Calculated properties

With HSE, we obtain for a 2D sheet of ZrSnS₄ a conduction band minimum below the vacuum level of 5.97 eV. Calculations on a 2D sheet of Janus PtSSe (space group P3m1) (2 monolayers) with DFT-LDA (remark: doubtful) yield a conduction band minimum below the vacuum level of 4.55 eV. Calculations on a (11-20) slab of C₃Si (space group R3m) (4.3 Å thick layer) with PW91 yield a conduction band minimum below the vacuum level of 4.09 eV. With HSE06@PBE, we obtain for a 2D sheet of indium monosulfide (InS) (space group R3m) (1-layer) a conduction band minimum below the vacuum level of 4.29 eV. Calculations on a (010) slab of In₂GaAs₂Sb (space group Imm2) (13.1 Å thick layer) with GGA-PBE yield a conduction band minimum below the vacuum level of 4.13 eV. Calculations on a (100) slab of Tl₂ZnGeSe₄ (space group I-42m) (7.9 Å thick layer) with GGA-PBEsol yield a conduction band minimum below the vacuum level of 4.89 eV. With GGA-PBE, we obtain for a (11-20) slab of ordered Cd₀.₅Zn₀.₅Se (space group R3m) (6.3 Å thick layer) a conduction band minimum below the vacuum level of 4.06 eV. Calculations on a (11-20) slab of ordered Sc₀.₅Ga₀.₅N (space group P3m1) (6.8 Å thick layer) with DFT-LDA yield a conduction band minimum below the vacuum level of 2.84 eV. Calculations on the (11-20) surface of ferroelectric LiNbO3 (space group R3c) (7.7 Å film) with GGA-PBE yield a conduction band minimum below the vacuum level of 4.21 eV. In the lab, LiNbO3 (R3c) shows an electron affinity of 1.5 eV. Calculations on a (10-10) slab of WZ gallium arsenide (3.5 Å thick layer) with GGA-PBE yield a conduction band minimum below the vacuum level of 3.64 eV. In experiments on GaAs (cubic, F-43m), the electron affinity is 4.07 eV. With rev-vdW-DF2, we obtain for a 2D sheet of Hf₂S₂SeTe (space group Pm) (1-layer) (remark: doubtful) a conduction band minimum below the vacuum level of 5.07 eV. With GGA-PBE, we obtain for a (110) slab of zinc-blende Si₀.₅Sn₀.₅ (H-passivated thin film, t = 6.4 Å) a conduction band minimum below the vacuum level of 3.36 eV. With GGA-PBEsol, we obtain for a (001) slab of rock-salt lead selenide (15.3 Å thick layer) a conduction band minimum below the vacuum level of 3.86 eV. In experiments on PbSe (Fm-3m), the electron affinity is 4.2 eV. With GGA-PBE, we obtain for a 2D sheet of BiSbSe₃ (space group R3m) (1-layer) a conduction band minimum below the vacuum level of 4.94 eV. With HSE06@PBE, we obtain for a (11-20) film of GaAlN2 (about 8 Å thick, with In for the outermost Ga) a conduction band minimum below the vacuum level of 3.68 eV. With r²SCAN, we obtain for the (110) surface of MgTe (space group F-43m) (9.2 Å film) a conduction band minimum below the vacuum level of 2.92 eV.